DFT results

| Crystal | Space group | Case | Functional | Result | experiment |
|---|---|---|---|---|---|
| Cs2GeCl3I3 | R3m, rhombohedral | ε_[0001] = +0.75%, uniaxial | PBEsol | lattice parameter a 7.820 Å; cell length c 18.75 Å; mass per unit volume 4.142 g/cm3; ⟨dNN⟩ 2.785 Å; minimum distance from Ge to its nearest neighbors 2.312 Å; longest center-to-vertex distance in the Ge coordination polyhedron 2.312 Å | - |
| YTi2Sn2Sb | P4mm, tetragonal | pressure: 2 GPa | PBE | lattice parameter a 4.241 Å; cell length c 8.065 Å; mass per unit volume 6.224 g/cm3; ⟨dNN⟩ 2.958 Å; average distance from the Sn site to its first coordination shell 2.982 Å | - |
| WNbCo6 | P4/mmm, tetragonal | - | r2SCAN | lattice parameter a 3.581 Å; cell length c 7.159 Å; mass per unit volume 11.40 g/cm3; ⟨dNN⟩ 2.510 Å; minimum distance from Co to its nearest neighbors 2.502 Å; longest center-to-vertex distance in the Co coordination polyhedron 2.562 Å | - |
| W2Re | Fmmm | +2% biaxial strain in the (001) plane | PBEsol | lattice parameter a 3.189 Å; b-axis lattice constant 4.528 Å; cell length c 13.04 Å; mass per unit volume 19.54 g/cm3; ⟨dNN⟩ 2.686 Å; minimum distance from Re to its nearest neighbors 2.686 Å | - |
| PbBi | C2/m, monoclinic | - | PBE | lattice parameter a 15.92 Å; b-axis lattice constant 4.749 Å; cell length c 7.432 Å; mass per unit volume 9.874 g/cm3; ⟨dNN⟩ 3.194 Å; lattice angle β of the conventional cell 94.71 deg | - |
| HoCo4B4 | P42/nmc | - | PBE | lattice parameter a 4.996 Å; cell length c 6.960 Å | a = 5.02, c = 7.003 Å (298 K) |
| Lu2Zr2O7 pyrochlore | - | - | PBEsol | lattice parameter a 10.35 Å; mass per unit volume 7.726 g/cm3; ⟨dNN⟩ 2.116 Å | - |
| InAlAsSb | R3m | - | PBEsol | lattice parameter a 4.327 Å; cell length c 21.07 Å; mass per unit volume 4.934 g/cm3; ⟨dNN⟩ 2.552 Å | - |